Relaxed structures from a DFT study of acetic acid adsorbed on α-cristobalite SiO2(101) with 4.9 NH2 per nm²

They can include metastable forms and reference structures, such as a clean host or a free molecule. Learned potentials proposed many of the starting structures, and made any amorphous part.

A slab (C2H28N8O58Si32), relaxed in r2SCAN+rVV10 with the first 40 atoms held:
128
Lattice="12.8567 0 0 -2.0524 12.6918 0 0 0 30" pbc="T T F"
H 7.08 2.814 5
H 3.353 5.987 5
H -0.375 9.16 5
H 8.755 12.333 5
H 1.73 0.184 5.474
H 10.859 3.357 5.474
H 7.132 6.53 5.474
H 3.405 9.703 5.474
O 5.86 1.102 6.332
O 2.133 4.275 6.332
O 11.262 7.448 6.332
O 7.535 10.621 6.332
Si 6.589 2.542 6.355
Si 2.862 5.715 6.355
Si -0.866 8.888 6.355
Si 8.264 12.061 6.355
Si 2.254 0.294 6.843
O 9.267 0.518 6.773
Si 11.383 3.467 6.843
O 5.539 3.691 6.773
Si 7.656 6.64 6.843
O 1.812 6.864 6.773
Si 3.929 9.813 6.843
O 10.941 10.037 6.773
O 0 2.816 6.898
O 9.129 5.989 6.898
O 5.402 9.162 6.898
O 1.675 12.335 6.898
Si 5.232 0.017 7.345
O 2.383 1.84 7.29
Si 1.505 3.19 7.345
O 11.512 5.013 7.29
Si 10.634 6.363 7.345
O 7.785 8.186 7.29
Si 6.907 9.536 7.345
O 4.058 11.358 7.29
O 7.806 2.577 7.414
O 4.078 5.75 7.414
O 0.351 8.923 7.414
O 9.48 12.096 7.414
Si 5.374 4.892 7.849
Si 10.779 11.239 7.847
Si 9.105 1.718 7.851
O 10.406 2.676 7.865
O 6.68 5.845 7.867
Si 1.65 8.065 7.851
O 2.955 9.018 7.865
O -0.774 12.192 7.864
O 5.28 0.653 8.824
O 1.542 3.826 8.824
O 10.635 6.996 8.835
O 6.94 10.176 8.822
O 8.916 1.14 9.347
O 5.159 4.322 9.345
O 10.579 10.652 9.336
O 1.455 7.498 9.352
Si 4.687 0.413 10.3
O 0.166 2.168 10.324
Si 0.95 3.58 10.301
O 9.309 5.315 10.35
Si 10.076 6.739 10.324
O 5.61 8.504 10.342
Si 6.349 9.944 10.298
O 1.881 11.675 10.328
O 3.653 1.604 10.639
O -0.068 4.783 10.654
O 5.317 11.123 10.662
Si 9.5 1.282 10.85
Si 5.747 4.465 10.843
O 9.035 7.902 10.756
Si -1.671 10.831 10.826
O 7.222 3.814 10.921
Si 2.037 7.661 10.854
O -0.203 10.172 10.923
O 10.975 0.649 10.968
O 3.515 7.016 10.959
O -1.552 12.383 11.248
O 9.599 2.836 11.306
O 5.879 6.016 11.298
O 2.154 9.208 11.308
O 5.883 0.451 11.386
Si 12.497 1.058 11.385
O 2.156 3.605 11.377
Si 8.733 4.198 11.367
O 11.289 6.774 11.389
Si 5.035 7.399 11.375
O 7.568 9.994 11.362
Si 1.302 10.588 11.378
Si 3.453 2.727 11.798
Si -0.256 5.912 11.805
Si 8.867 9.139 11.795
O 10.202 10.034 11.835
Si 5.119 12.26 11.818
O 8.508 0.494 11.858
O 4.767 3.681 11.866
O 1.054 6.866 11.868
N 1.46 11.249 12.942
N -0.128 1.674 12.952
N 8.886 4.82 12.961
N 5.251 8.036 12.952
H 1.282 12.245 13.048
H -0.361 2.645 13.129
H 8.432 5.71 13.12
H 4.985 9.008 13.078
N 3.197 1.991 13.308
N -0.51 5.201 13.33
N 8.528 8.672 13.421
N 4.835 11.627 13.353
H 7.631 8.198 13.521
H 2.227 1.872 13.58
H 11.385 5.1 13.625
H 3.888 11.429 13.644
H 12.439 1.065 13.712
H 8.636 4.187 13.709
H 4.883 7.492 13.721
H 1.038 10.749 13.711
H 9.254 8.188 13.932
H 5.563 11.33 13.983
H 3.791 2.21 14.09
H 0.105 5.414 14.098
H 9.068 0.893 14.24
H 8.074 10.178 14.229
O 9.567 11.996 14.444
O 7.58 10.969 14.613
C 8.379 12.036 14.688
C 9.685 0.583 15.086
H 10.385 1.374 15.341
H 9.016 0.377 15.921

A slab (C2H28N8O58Si32), relaxed in r2SCAN+rVV10 with the first 40 atoms held:
128
Lattice="12.8567 0 0 -2.0524 12.6918 0 0 0 30" pbc="T T F"
H 7.08 2.814 5
H 3.353 5.987 5
H -0.375 9.16 5
H 8.755 12.333 5
H 1.73 0.184 5.474
H 10.859 3.357 5.474
H 7.132 6.53 5.474
H 3.405 9.703 5.474
O 5.86 1.102 6.332
O 2.133 4.275 6.332
O 11.262 7.448 6.332
O 7.535 10.621 6.332
Si 6.589 2.542 6.355
Si 2.862 5.715 6.355
Si -0.866 8.888 6.355
Si 8.264 12.061 6.355
Si 2.254 0.294 6.843
O 9.267 0.518 6.773
Si 11.383 3.467 6.843
O 5.539 3.691 6.773
Si 7.656 6.64 6.843
O 1.812 6.864 6.773
Si 3.929 9.813 6.843
O 10.941 10.037 6.773
O 0 2.816 6.898
O 9.129 5.989 6.898
O 5.402 9.162 6.898
O 1.675 12.335 6.898
Si 5.232 0.017 7.345
O 2.383 1.84 7.29
Si 1.505 3.19 7.345
O 11.512 5.013 7.29
Si 10.634 6.363 7.345
O 7.785 8.186 7.29
Si 6.907 9.536 7.345
O 4.058 11.358 7.29
O 7.806 2.577 7.414
O 4.078 5.75 7.414
O 0.351 8.923 7.414
O 9.48 12.096 7.414
Si 5.377 4.893 7.847
Si 10.776 11.238 7.849
Si 9.105 1.719 7.852
O 10.41 2.672 7.866
O 6.681 5.846 7.865
Si 1.65 8.064 7.851
O 2.951 9.022 7.865
O -0.774 12.191 7.867
O 5.234 0.649 8.835
O 1.538 3.829 8.822
O 10.682 6.999 8.824
O 6.944 10.171 8.824
O 5.178 4.306 9.336
O 1.461 7.486 9.347
O 10.561 10.668 9.345
O 8.91 1.152 9.353
Si 4.674 0.392 10.324
O 0.207 2.158 10.342
Si 0.947 3.597 10.298
O 9.336 5.329 10.329
Si 10.089 6.759 10.301
O 5.57 8.513 10.325
Si 6.353 9.926 10.302
O 1.854 11.66 10.348
O 9.055 7.95 10.639
O -0.085 4.777 10.662
O 5.334 11.129 10.654
O 3.632 1.555 10.754
Si 5.783 4.485 10.827
Si 2.045 7.627 10.849
Si -1.708 10.81 10.843
Si 9.492 1.314 10.854
O 7.252 3.826 10.924
O -0.233 10.159 10.921
O 10.969 0.669 10.96
O 3.52 6.994 10.965
O 5.902 6.036 11.249
O 9.609 2.862 11.308
O 2.144 9.181 11.305
O -1.575 12.362 11.297
O 5.887 0.427 11.389
Si 12.49 1.053 11.376
O 2.166 3.647 11.362
Si 8.756 4.241 11.378
O 11.286 6.797 11.386
Si 5.042 7.403 11.386
O 7.558 9.951 11.377
Si 1.279 10.543 11.367
Si 3.465 2.792 11.794
O 4.8 3.686 11.834
Si -0.283 5.914 11.818
Si 8.855 9.073 11.798
Si 5.146 12.258 11.805
O 8.508 0.52 11.868
O 1.054 6.839 11.858
O 10.17 10.027 11.867
N 8.916 4.903 12.942
N -0.15 1.689 12.952
H 8.737 5.898 13.049
N 5.27 8.018 12.953
N 1.432 11.165 12.96
H -0.416 2.662 13.078
H 5.037 8.989 13.13
H 0.976 12.055 13.12
N 8.598 8.338 13.309
N 4.892 11.547 13.33
N 3.125 2.321 13.42
N -0.569 5.282 13.353
H 2.229 1.847 13.518
H 11.341 5.081 13.641
H 7.628 8.218 13.579
H 3.93 11.446 13.626
H 12.34 1.145 13.722
H 8.494 4.402 13.712
H 4.979 7.409 13.712
H 1.183 10.533 13.709
H 3.852 1.836 13.929
H 0.159 4.979 13.981
H 9.192 8.557 14.091
H 5.507 11.759 14.098
H 2.67 3.825 14.23
H 1.609 7.236 14.251
O 4.158 5.645 14.442
O 2.174 4.614 14.617
C 2.972 5.682 14.691
C 2.225 6.919 15.096
H 2.925 7.708 15.357
H 1.555 6.708 15.929

A slab (C2H28N8O58Si32), relaxed in r2SCAN+rVV10 with the first 40 atoms held:
128
Lattice="12.8567 0 0 -2.0524 12.6918 0 0 0 30" pbc="T T F"
H 7.08 2.814 5
H 3.353 5.987 5
H -0.375 9.16 5
H 8.755 12.333 5
H 1.73 0.184 5.474
H 10.859 3.357 5.474
H 7.132 6.53 5.474
H 3.405 9.703 5.474
O 5.86 1.102 6.332
O 2.133 4.275 6.332
O 11.262 7.448 6.332
O 7.535 10.621 6.332
Si 6.589 2.542 6.355
Si 2.862 5.715 6.355
Si -0.866 8.888 6.355
Si 8.264 12.061 6.355
Si 2.254 0.294 6.843
O 9.267 0.518 6.773
Si 11.383 3.467 6.843
O 5.539 3.691 6.773
Si 7.656 6.64 6.843
O 1.812 6.864 6.773
Si 3.929 9.813 6.843
O 10.941 10.037 6.773
O 0 2.816 6.898
O 9.129 5.989 6.898
O 5.402 9.162 6.898
O 1.675 12.335 6.898
Si 5.232 0.017 7.345
O 2.383 1.84 7.29
Si 1.505 3.19 7.345
O 11.512 5.013 7.29
Si 10.634 6.363 7.345
O 7.785 8.186 7.29
Si 6.907 9.536 7.345
O 4.058 11.358 7.29
O 7.806 2.577 7.414
O 4.078 5.75 7.414
O 0.351 8.923 7.414
O 9.48 12.096 7.414
Si 10.776 11.238 7.85
Si 9.102 1.719 7.852
O 10.409 2.671 7.866
Si 5.375 4.892 7.851
O 6.681 5.845 7.865
Si 1.649 8.065 7.851
O 2.954 9.018 7.865
O -0.774 12.189 7.867
O 5.275 0.663 8.82
O 1.549 3.819 8.826
O 10.681 6.992 8.828
O 6.946 10.175 8.822
O 8.893 1.156 9.353
O 5.166 4.332 9.352
O 1.442 7.503 9.352
O 10.555 10.673 9.352
Si 4.68 0.414 10.294
O 0.172 2.159 10.327
Si 0.946 3.58 10.297
O 9.296 5.347 10.33
Si 10.08 6.761 10.303
Si 6.365 9.945 10.304
O 1.878 11.673 10.308
O 5.604 8.519 10.351
O 3.642 1.599 10.65
O -0.075 4.783 10.631
O 9.069 7.969 10.647
O 5.335 11.137 10.651
Si -1.704 10.836 10.842
Si 9.463 1.323 10.858
Si 5.74 4.492 10.856
Si 2.02 7.667 10.854
O -0.224 10.214 10.933
O 10.938 0.679 10.963
O 7.216 3.85 10.957
O 3.501 7.036 10.955
O 9.577 2.874 11.305
O 5.848 6.04 11.316
O 2.117 9.214 11.315
O -1.626 12.378 11.317
O 5.875 0.442 11.381
Si 12.453 1.078 11.386
O 2.141 3.604 11.385
Si 8.731 4.254 11.384
O 11.277 6.778 11.396
Si 5.015 7.429 11.394
O 7.583 9.992 11.368
Si 1.291 10.607 11.378
Si 3.448 2.735 11.797
Si -0.272 5.903 11.791
Si 8.847 9.084 11.812
Si 5.124 12.265 11.804
O 8.481 0.533 11.877
O 4.755 3.692 11.865
O 1.044 6.852 11.863
O 10.218 9.989 11.886
N -0.201 1.741 12.946
N 8.925 4.915 12.944
N 1.472 11.294 12.929
N 5.197 8.085 12.958
H 1.352 12.3 13.016
H -0.423 2.727 13.063
H 8.669 5.889 13.074
H 4.997 9.074 13.086
H -1.463 9.323 13.227
N 3.2 2.006 13.317
N -0.526 5.165 13.304
N 8.543 8.433 13.331
N 4.859 11.526 13.316
H 2.23 1.899 13.592
H 7.586 8.298 13.621
H 3.888 11.436 13.592
H 12.297 1.214 13.729
H 8.629 4.37 13.74
H 11.385 5.203 13.666
H 4.858 7.555 13.747
O -0.633 9.149 13.722
H 0.973 10.825 13.673
H 0.158 5.264 14.036
H 9.249 8.175 14.007
H 3.782 2.273 14.094
H 5.452 11.762 14.095
H 1.205 7.57 14.582
C -0.812 8.225 14.672
O 10.971 7.738 14.948
C 0.485 7.885 15.34
H 0.893 8.774 15.825
H 0.33 7.104 16.078
